Calculated properties

1. parkerite-type Bi2Ni3S2: r2SCAN E_form -0.3 eV per atom
2. GaSe, doped with 10^16.6 cm⁻³ Cd, grown at 740 °C with anion share 1: HSE06 defect energies in mass action common logarithm of the number of holes per cubic centimeter 15.55, log10 of the compensating charge density in e/cm³ 13.62, dopant supersaturation -0.0349 eV